Simulation summary

r2SCAN + transition-state theory with a kT/h prefactor gives a near-interface N dangling bond with two N-Si back bonds in a nitrided-SiO2/Si(001) stack (1.9 Å into the amorphous SiO2 from interface 2, total charge +1, reaction: N-H → bare N + H on a nearby anion) (remark: one path at one site in one model; a carrier stays in the bands, so the reacting atoms have another charge; not checked against measurements) a log10 k_f (k_f in s⁻¹, ZPE-corrected) at 125 °C of -25.1, a log10 k_f (k_f in s⁻¹, ZPE-corrected) at 400 °C of -9.3, a log10 of the backward rate constant in s⁻¹, including ZPE correction, at 125 °C of 6.4 and a log10 of the backward rate constant in s⁻¹, including ZPE correction, at 400 °C of 9.3.

HSE06 predicts that Al on Si's site next to Se on Si's site in diamond cubic Si in Fd-3m (charge 0, spin 1/2, about C3v symmetry, nucleus: Si with 4 Si at 2.36 Å, 3.86 Å from the atom with the most spin, mean of 3 alike) (remark: probably depends on the cell's size; the isotropic part lacks core polarization) has a Fermi-contact hyperfine coupling a for silicon-29 of -11.9 MHz and a ²⁹Si dipolar hyperfine coupling T (A∥ = a_iso + 2T) of -0.67 MHz.

rev-vdW-DF2 predicts that Zr(N(CH3)2)3Cp adsorbed on Si-terminated ZrSi2(021) (axes c < a < b) (remark: this method missed its lab check) has a formation energy referenced to the free CpZr(N(CH3)2)3 molecule of -1.37 eV and a formation energy taking Zr(s), CH4(g), NH3(g) and H2(g) as the reference states of 7.77 eV.

optB88-vdW//rev-vdW-DF2 gives the reaction CuO(iPr-amd)* → CuO* + iPr-amd* on Cu(111) (iPr-amd: N,N'-diisopropylacetamidinate) (remark: the same calculation in rev-vdW-DF2 missed its lab check; the saddle has no imaginary mode on a rigid slab) an activation barrier relative to the adsorbed reactant of 0.90 eV.

rev-vdW-DF2 gives SiCl4 adsorbed on Si-terminated C54-TiSi2(111) precovered with 3.7 N(CH3)2 per nm² (1.36 nm² cell) a net charge of the adsorbed species by Bader analysis of -0.02 e, a ΔΦ (after minus before adsorption) of 0.06 eV and a highest unscaled harmonic adsorbate frequency ω_max of 592 cm⁻¹.

r2SCAN on r2SCAN+rVV10 geometries predicts that a Mo atom (bonded to 6 C) of intact adsorbed Mo(CO)6 on clean AlN(10-10) surface (surface coverage 1.08 nm⁻²) (remark: a bond of the surface opens) has a ground-state QTAIM charge of Mo of 1.43 e, a q_Bader(Mo) with the core hole (hole charge included) of 1.10 e and an adsorbate's uptake of Bader electrons in response to core ionisation (overstates the charge transfer) of 0.28.

r2SCAN on HSE06 geometries predicts that the Ti_Mg–H_i complex in MgO in Fm-3m (charge -1, spin 1, about C3v symmetry, nucleus: H with 1 Ti at 1.69 Å and 3 Mg at 1.79 Å, part of the defect, 1.69 Å from the atom with the most spin) has a ¹H Fermi contact coupling of -27.5 MHz, a ¹H anisotropic hyperfine constant b (A∥ = a + 2b) of 11.1 MHz and a spin-up minus spin-down electron count in the atom's Voronoi cell of 0.054 electrons.

G0W0@ωB97X-D3(BJ)//ωB97X-D3(BJ) predicts that gaseous CoF2Cl (name: chlorodifluorocobalt) (remark: not checked against measurements) has a binding energy of occupied level 13, counted from the highest, with levels of like energy grouped of 15.7 eV, a binding energy of occupied level 14, counted from the highest, with levels of like energy grouped of 16.1 eV, a binding energy of occupied level 15, counted from the highest, with levels of like energy grouped of 16.6 eV, a binding energy of occupied level 16, counted from the highest, with levels of like energy grouped of 17.6 eV, a binding energy of occupied level 17, counted from the highest, with levels of like energy grouped of 17.8 eV and a binding energy of occupied level 18, counted from the highest, with levels of like energy grouped of 18.3 eV.

r2SCAN molecular dynamics gives a recoiling P atom in GaP in F-43m (bonded to 4 Ga, 144-atom cell at 0 K, kicked along [0.32 -0.48 1], 26° from pointing at a bonded neighbour, on a line that passes 1.0 Å from the Ga atom 2.1 Å ahead, one trajectory after a recoil of 39.1 eV) (remark: may be off, as a trajectory didn't conserve energy well) a displacement of the primary knock-on atom from its lattice site at 3.63 fs of 0.56 angstrom, a displacement of the primary knock-on atom from its lattice site at 5.15 fs of 0.78 angstrom, a displacement of the primary knock-on atom from its lattice site at 7.63 fs of 1.11 angstrom, a displacement of the primary knock-on atom from its lattice site at 11.66 fs of 1.51 angstrom, a displacement of the primary knock-on atom from its lattice site at 17.68 fs of 2.05 angstrom and a displacement of the primary knock-on atom from its lattice site at 25.81 fs of 2.82 angstrom.

transition-state theory on r2SCAN+rVV10 gives a single Sb adatom on Zn(0001) (remark: this method missed its lab check on barriers) a jump rate per path along the easiest diffusion direction at 25 °C of 1.5e+10 s⁻¹ and a jump rate per path along the easiest diffusion direction at 100 °C of 4e+10 s⁻¹.

rev-vdW-DF2 gives the reaction Ir(hfac)(CO)2(g) + 2 HCOOH(g) → Ir(s) + CF3CHO(g) + 7 CO(g) + 1/2 H2(g) + 3 HF(g) (hfac: hexafluoroacetylacetonate) (remark: this method missed its lab check, putting depositions too far uphill) an electronic contribution to the reaction energy of 5.96 eV, a Gibbs reaction energy at 200 °C, all gases at 1 bar each of -1.04 eV, a Gibbs reaction energy at 300 °C, all gases at 1 bar each of -2.35 eV and a Gibbs reaction energy at 400 °C, all gases at 1 bar each of -3.65 eV.

r2SCAN+rVV10 predicts that wurtzite GaN with Be on 12.5% of the cation sites and Ge on 12.5% of the cation sites (stress-free, one quasi-random Ga36Be6Ge6N48 cell, lowest unconstrained path found for polarization reversal in 48 formula units) (remark: not checked against measurements) has a polarisation switching barrier of 101.5 meV per formula unit.

rev-vdW-DF2 predicts that inward hopping of N at the Si termination of TaSi2(10-12) (weakest-bound atom of a 9.8 atoms/nm² N adlayer (10 per supercell), from its preferred adsorption site to its preferred subsurface site in the top 2.15 Å, others still adsorbed) (remark: not checked against measurements; the layer reconstructs the surface, and other reconstructions may be lower; the saddle leads to a state with a displaced host atom) has a pre-exponential factor k_0 of the rate coefficient at 300 °C of 7.3e+12 s⁻¹.

binary-encounter-Bethe (BEB) theory on G0W0 levels//ωB97X-D3(BJ) predicts that gaseous GeHEt2 (name: diethylhydridogermanium) (remark: this method missed its lab check) has a maximum total electron-impact ionization cross section of 16.7 Å².

PBE0-D3(BJ) on r2SCAN+rVV10 geometries predicts that the reaction Si-O + H2S → Si-SH + H-O of one molecule with one Si-O bond in non-crystalline SiO2 with 1 mol of OH per 6 mol of Si (simulation cell Si36O75H6) (site selected for a low-lying product state, Si–O distance 1.61 Å, first shell of 4 O for the attacked Si and 2 Si for the leaving O, Si–O–Si = 141°) (remark: not checked against measurements; the glass is a bond-switching model) has an initial-state energy (molecule next to the bond) referenced to the free gas and the bare glass of -0.32 eV.

RPBE//r2SCAN+rVV10 gives the ligand transfer F* + NbCl5 → Cl* + NbFCl4, which hands Cl to a top Hf atom (originally bonded to 5 F and 3 O) on fluorine-terminated m-HfO2(-111) with a F surface density of 18.3 nm⁻² (surface unit cell of 1.31 nm²) (remark: not checked against measurements; the starting site has a lower form; the surface is metastable, as it has a lower form) an energy of the most stable bound state found, relative to the separated reactants of 0.14 eV.

HSE06 predicts that an I_Sb center in Al8SbAs7 in F-43m (atomically ordered alloy) has a nearest-neighbour I–Al distance, charge state +2 of 2.81 angstrom, an I dopant offset from the lattice site at q = +2 of 0.02 angstrom, a nearest-neighbour I–Al distance, charge state 0 of 2.76 angstrom and an I dopant offset from the lattice site at q = 0 of 0.05 angstrom.

r2SCAN+rVV10 predicts that a surface Al atom (bonded to 3 O, and to O of the adsorbate; 0.3 Å above the adsorbate-free surface's top heavy atom) beside intact adsorbed COS on bare α-Al2O3(0001) (coverage 0.73 per nm²) has an Al-O bond length (min) of 1.72 angstrom, a length of the longest aluminum–oxygen bond of 1.74 angstrom and a distance from surface Al to the bonded O atom of the adsorbate of 1.95 angstrom.

PBE0-D3(BJ)/SMD//B3LYP-D4 gives the wet-etch step in which HF2⁻ breaks the Ge-Ge bond of Ge(OH)-Ge at a corner of a ten-atom germanium cluster terminated by H (cluster model of the (111) Ge face), in aqueous solution (3 added explicit waters, c(etchant) = 1 mol/L, along the associative path) (remark: this method missed its lab check; the change with temperature is unreliable; ωB97M-V's barriers for Ge and SiGe are far above those from measured etch rates) a common logarithm of the transition-state theory (TST) rate per bond per second in 1 molar etchant at 80 °C of -8.6.

HISS predicts that interstitial Cl in a non-crystalline In-Ga-Zn mixed oxide (In:Ga:Zn = 1:3:2 by moles of metal) (site where it relaxes to chloride at q = -1, with Cl–Ga bonds of 2.35 and 2.55 Å, Fermi level at the CBM, referenced to ½Cl2) (remark: a learned potential made the glass; not checked against measurements; one site in one model; includes a lasting rearrangement of the glass) has a defect formation energy, q = -1 of -1.49 eV.

r2SCAN predicts that a regular Si-O bond near the interface of SiO2-covered Si0.5Ge0.5(001) strained to the Si lattice constant (0.6 Å into the Si0.5Ge0.5 from interface 1, total charge 0, reaction: Si-O + NH3 → Si-NH2 + H-O) (remark: one path at one site in one model; the bonds that change differ from those named; more than one step, with one saddle converged; not checked against measurements) has a transition-state energy, E_TS, with the bare neutral site and NH3 in the gas phase as the energy zero of 2.07 eV.

PBEsol ΔSCF on r2SCAN geometries predicts that the V_O–V_Y complex in cubic Y2O3 (charge -3, on the Y site with 6 O at 2.28 Å, atom: O with 3 Y at 2.13 to 2.24 Å, 2.6 Å from the defect) (remark: such values missed their lab check) has an O 1s binding energy shift with respect to the pristine bulk of -1.47 eV.

RPBE on rescaled r2SCAN geometries gives a free-standing 0.69 nm thick (100) film of NbAs in I41md (4 atomic layers, with 2.4 F atoms/nm² adsorbed in an ordered layer on the top face) (remark: this method missed its lab check on elements' work functions) a WF (avg. of top and bottom faces) of 4.36 eV.

rev-vdW-DF2 gives the band of the bend of OH bonded to Si (mixed with the Si-O stretch of OH bonded to Si; motion of the slab's own bonds; 3 modes per cell) at the reacting site after the step O-SiMe3* + AlMe3 → O-AlMe2* + SiMe4 (earlier: SiMe3(NMe2) binds at O-H and loses NMe2 as HNMe2) on alpha-cristobalite SiO2 (101) surface carrying 4.9 × 10¹⁴ single silanols/cm² (1.6 nm² supercell) (remark: not checked against measurements; the product may have lower forms) an integrated IR absorption intensity per cell, polarised along the surface normal of 260 km/mol.